Computed values

Rb2Na2Bi2Si2O7(CO3)2 (C2) by r²SCAN+rVV10 => heat of formation -2.09 eV/atom
Si39C41 (C2) by r²SCAN => bulk modulus B<sub>0</sub> 230 GPa